Calculated properties

1. amorphous InGaZnO4, O atom (bonded to 1 In, 1 Ga and 2 Zn; 2.67 Å from the defect) at an O vacancy (charge +2; the missing O was bonded to 2 In and 2 Ga; nearest metals Ga at 2.2 Å, In at 2.3 Å, Ga at 2.3 Å, In at 2.7 Å and Zn at 3.0 Å): LAK on r2SCAN geometries (remark: such values missed their lab check; a learned potential made the glass; includes a lasting rearrangement of the glass; the sign means little, as η is near 1) C_Q (e²qQ/h) of ¹⁷O 2.63 MHz